Calculated properties

formula  symmetry  case  measured  theory  remark  result
orthorhombic Ba3AlS4Br  #62  calculated at 600 K  -  r2SCAN+rVV10  -  percentage ratio of third-order to harmonic forces under classical thermal sampling 27; four-phonon percentage of the total scattering rate of heat-carrying phonons 15; Wigner coherence term as a percentage of total κL 41
cubic Ba2AgBi  #225  hole carriers  -  r2SCAN + SOC  The undoped crystal's own electrons and holes change the coefficient by 10 μV/K or more up to 10¹⁸ per cm³ at 300 K, up to 10¹⁹ at 600 K and up to 10²⁰ at 900 K, and the second set's often at heavier doping and lower temperature too. Those values, of which some even have their sign reversed, hang on the gap, and on giving electrons and holes the same relaxation time. r2SCAN usually makes a gap too narrow. HSE06 gives these bands a gap of 0.23 eV  largest ratio of power factor to scattering time at 300 K with a thermopower of at least 100 μV/K in magnitude 18 ×10¹⁰ W/(m K² s); largest ratio of power factor to scattering time at 600 K with a thermopower of at least 100 μV/K in magnitude 63 ×10¹⁰ W/(m K² s)
NiS2O6F2  P-3  at 300 K  -  r2SCAN+U+rVV10  -  median group speed of heat-carrying modes in the direction of best heat conduction 2.2 km/s; median τph (heat carriers, highest-κ direction) 4.7 ps
rhombohedral Ba4Nb2TeO12  #160  -  -  r²SCAN  -  electronic dielectric constant 4.33; ionic permittivity 24.7; refr. index 2.08; double refraction 0.118; reflectance in the transparent region below the gap 0.123; electronic polarizability 34.6 Å³ per formula unit
triclinic Mg2Cr2O7  #2  -  -  r2SCAN+U and HSE06  -  ε(0) 8.7
rhombohedral Ba3LaInSe6  #167  calculated at 300 K  -  r2SCAN+rVV10  -  phonon thermal conductivity along the a axis 1.1 W/(m K); b-direction phonon thermal conductivity kph 1.1 W/(m K); c-axis lattice thermal conductivity 1.6 W/(m K)
chalcopyrite AgGaSe2  I-42d  -  linear thermal expansion coefficient = 6.5 10⁻⁶/K (chalcopyrite, 301 K, average over axes, X-ray powder diffraction)  r²SCAN  -  αV/3 at 300 K 6.9 ppm/°C; mean αL (300–1000 K) 7.4 ppm/°C; coefficient of thermal expansion at 300 K in the full quasiharmonic approximation 7.3 ppm/°C; thermodynamic Gruneisen parameter (300 K) 0.74; thermal pressure coefficient at 300 K 1.2 MPa/K; zero-point lattice expansion ΔV/V 0.37 % of volume
CaBiO3  R3  at 300 K  -  r²SCAN  -  κL 3.6 W/(m K); phonon thermal conductivity of the isotopically pure crystal 3.6 W/(m K); lattice contribution to the thermal conductivity with 100 nm grains 2.3 W/(m K); lattice thermal diffusivity 1.6 mm²/s; volumetric specific heat at constant volume 2.32 MJ/(m³ K); heat-capacity-weighted anharmonic linewidth-to-frequency ratio in percent 3.0
monoclinic CuFeAlO4  #4  -  -  r2SCAN+U and HSE06  -  electronic dielectric constant 4.47; ionic permittivity 6.35; refr. index 2.11; double refraction 0.089; reflectance in the transparent region below the gap 0.128; electronic polarizability 8.89 Å³ per formula unit
ScTi2N2  Immm  -  -  r²SCAN  -  vibrational free energy at 50 K 69 meV atom⁻¹; vibrational free energy at 100 K 68 meV atom⁻¹; vibrational free energy at 200 K 62 meV atom⁻¹; vibrational free energy at 298 K 49 meV atom⁻¹; vibrational free energy at 600 K -27 meV atom⁻¹; vibrational free energy at 1000 K -184 meV atom⁻¹
orthorhombic LaPtAl  #62  -  -  r²SCAN  -  1D u_rms(La) at 0 K 0.037 Å; 1D u_rms(Pt) at 0 K 0.035 Å; 1D u_rms(Al) at 0 K 0.054 Å
monoclinic Ag3Ga(PO4)2  #12  electron transport  -  HSE06 + SOC  -  thermopower S with 1e+18 carriers/cm³ at 600 K -497 uV/K; thermopower S with 1e+19 carriers/cm³ at 600 K -301 uV/K; thermopower S with 1e+20 carriers/cm³ at 600 K -127 uV/K
SrGeV2O8  C2/c  holes  -  r2SCAN + SOC  -  thermopower S with 1e+18 carriers/cm³ at 900 K 805 uV/K; thermopower S with 1e+19 carriers/cm³ at 900 K 607 uV/K; thermopower S with 1e+20 carriers/cm³ at 900 K 408 uV/K; thermopower S with 1e+21 carriers/cm³ at 900 K 211 uV/K
monoclinic Ba2Ag(PO4)2  #12  calculated at 600 K  -  r²SCAN  -  median heat-carrier MFP 12 nm; median group velocity vg of the heat carriers 2.3 km/s; median relaxation time of heat-carrying phonons 4.8 ps
monoclinic BaAgScSe3  #11  calculated at 300 K  -  r2SCAN+rVV10  -  percentage ratio of third-order to harmonic forces under classical thermal sampling 20; four-phonon percentage of the total scattering rate of heat-carrying phonons 10; Wigner coherence term as a percentage of total κL 11
orthorhombic CaMgPd  #62  -  -  r²SCAN  -  superconducting transition temperature for μ* = 0.10 0.00 K; superconducting transition temperature for μ* = 0.16 0.00 K